Calculated properties

compound	case	theory	remark	result
aqueous Si-O scission with NH₃ as the etching species (Si(OSiH₃)₃-OH cluster for SiO₂)	3 additional explicit H₂O, etchant at 1 mol L⁻¹, alternative pathway (associative) rather than the lowest found	r2SCAN-D4/SMD//B3LYP-D4	this method missed its lab check	Gibbs energy barrier at 25 °C (largest rise from the reactants or any minimum reached first) 118.9 kJ/mol
the aqueous cleavage of the Si-O bond of Si(OH)F2-OSiH3 (a cluster model of SiO2) by H3PO4	1 further explicit water, etchant at 1 mol/L, associative path	ωB97M-V/SMD//B3LYP-D4	this method missed its lab check	Gibbs energy barrier at 25 °C (largest rise from the reactants or any minimum reached first) 52.7 kJ/mol; log10 of the Eyring rate per bond in s⁻¹ (25 °C, 1 mol/L of etchant) 3.6; log10 of the second-order Eyring rate constant per bond in L mol⁻¹ s⁻¹ (25 °C, dilute limit) 3.6
Ge(OH)₃-SiH₃ + H₂SO₅ reaction in water (Ge–Si bond oxidation, cluster model of SiGe)	3 additional explicit water molecules, 1 M preassociated etchant, stepwise oxidation	PBE0-D3(BJ)/SMD//B3LYP-D4	this method missed its lab check; ωB97M-V's barriers for Ge and SiGe are far above those from measured etch rates	Gibbs energy barrier at 25 °C (largest rise from the reactants or any minimum reached first) 66.1 kJ/mol; log10 of the Eyring rate per bond in s⁻¹ (25 °C, 1 mol/L of preassociated etchant) 1.2
the aqueous cleavage of the Ge-H bond of Ge(GeH3)3-H (a cluster model of germanium) by acid hydrolysis with H3O⁺	3 further explicit waters, etchant at 1 mol/L, direct path with no adduct	LC-ωPBE-D3(BJ)/SMD//B3LYP-D4	this method missed its lab check; ωB97M-V's barriers for Ge and SiGe are far above those from measured etch rates	Gibbs energy barrier at 25 °C (largest rise from the reactants or any minimum reached first) 149.6 kJ/mol; log10 of the Eyring rate per bond in s⁻¹ (25 °C, 1 mol/L of etchant) -13.4
the aqueous cleavage of the Si-O bond of Si(CH3)(OH)2-OH (a cluster model of a low-k organosilicate) by water (helped by H3PO4)	3 further explicit waters, etchant at 1 mol/L, an alternative to the lowest path found, direct path with no adduct	ωB97M-V/SMD//B3LYP-D4	this method missed its lab check	Gibbs energy barrier at 25 °C (largest rise from the reactants or any minimum reached first) 87.5 kJ/mol
the aqueous cleavage of the Si-Si bond of Si(SiH3)2(OH)-SiH3 (a cluster model of silicon) by OH⁻	4 further explicit waters, etchant at 1 mol/L, associative path	LC-ωPBE-D3(BJ)/SMD//B3LYP-D4	this method missed its lab check	Gibbs energy barrier at 25 °C (largest rise from the reactants or any minimum reached first) 56.0 kJ/mol; log10 of the Eyring rate per bond in s⁻¹ (25 °C, 1 mol/L of etchant) 3.0
Ge(OH)F₂-SiH₃ + H₂O₂ reaction in water (Ge–Si bond oxidation, cluster model of SiGe)	3 additional explicit water molecules, 1 M etchant, stepwise oxidation	ωB97M-V/C-PCM//B3LYP-D4	this method missed its lab check; probably too high, as this functional overestimates saddles with a long O-O bond; ωB97M-V's barriers for Ge and SiGe are far above those from measured etch rates	Gibbs energy barrier at 25 °C (largest rise from the reactants or any minimum reached first) 89.5 kJ/mol; log10 of the Eyring rate per bond in s⁻¹ (25 °C, 1 mol/L of etchant) -2.9
wet-chemical oxidation by aqueous H₂SO₅ of the Si-Si bond of SiH(OH)-Si on a Si(100)-like edge of a 10-atom Si cage cluster passivated with H	3 further explicit waters, etchant at 1 mol/L, its parts already together, a second alternative to the lowest path found, multistep oxidation	r2SCAN-D4/SMD//B3LYP-D4	this method missed its lab check	Gibbs energy barrier at 25 °C (largest rise from the reactants or any minimum reached first) 73.9 kJ/mol